{"formula": "a-InGaZnO4", "case": "H atom (neighbours Zn at 1.64 Å (which has 4 O), Zn at 1.77 Å (3 O); nearest O at 2.57 and 2.67 Å) at an O vacancy holding one H (charge -1; as H on metal; the missing O was bonded to 1 In, 1 Ga and 2 Zn; nearest metals Zn at 1.9 Å, Zn at 2.1 Å, In at 2.7 Å, Ga at 2.7 Å and Zn at 3.1 Å)", "xc": "HSE06 on r2SCAN geometries", "remark": "such values missed their lab check, which had only other elements; a learned potential made the glass; metals trap two of the electrons, and in HSE06 such forms are almost never as stable as charge +1", "C_Q (e²qQ/h) of ²H [MHz]": 0.063, "asymmetry parameter η of the electric field gradient tensor": 0.23}